[DFT-PBEsol] tetragonal CuAl2 (I4/mcm), random distribution of P on the Al sublattice, concentration 18% on the aluminum sublattice, 11.9 per 100 sites overall (remark: many defects may have changed form on relaxing; not fully relaxed): shortest distance from P to the nearest P = 2.29 Å, shortest distance from P to the nearest Cu = 2.20 Å, shortest distance from P to the nearest Al = 2.36 Å, shortest distance from Cu to the nearest Cu = 2.38 Å, shortest distance from Cu to the nearest Al = 2.38 Å, shortest distance from Al to the nearest Al = 2.62 Å